Crystal, Space group, Theory, Result
Ca2Ni3PdAs4, P-4m2, HSE06, computed bandgap energy 0.00 eV
TiU3K4O12, #139, r2SCAN+U shifted to the HSE06 gap, photon energy hν at the 1 per micron onset of direct absorption 4.14 eV; computed onset–gap separation (E_onset − E_gap) 1.36 eV; photon energy hν at the 10 per micron onset of direct absorption 4.35 eV; α at 589 nm (direct transitions only) 0.00 per μm; ideal solar cell efficiency for a 0.5 μm thick absorber with direct absorption only 0.2 %
(C2H10N2)(C4H2O4), #2, r2SCAN+rVV10, carbon 2p occupation number per atom 2.6; occupied C 2p band centre relative to the VBM -4.96 eV; hydrogen 1s occupation number per atom 0.6; occupied H 1s band centre relative to the VBM -5.95 eV; oxygen 2p occupation number per atom 4.7; occupied O 2p band centre relative to the VBM -2.39 eV
AlCu3La3, #63, r²SCAN, formation energy -0.26 eV per atom
Ga2PdCaGe, #107, r²SCAN, formation energy -0.64 eV per atom
TiRhIn, P-62m, r²SCAN, titanium 3d occupation number per atom 2.8; occupied Ti 3d band centre relative to EF -1.71 eV; rhodium 4d occupation number per atom 8.3; occupied Rh 4d band centre relative to EF -2.68 eV; indium 5s occupation number per atom 1.1; occupied In 5s band centre relative to EF -6.40 eV
CrLiAs2O7, #5, r2SCAN+U, mh at 5° to [100] 7.7 m_e; b-axis hole effective mass 8.1 m_e; mh* (5° from c*) 30 m_e
AlAg11Ca, #12, r²SCAN, mean Bader charge on calcium atoms 1.47 e; mean Bader charge on silver atoms -0.24 e; mean Bader charge on aluminum atoms 1.20 e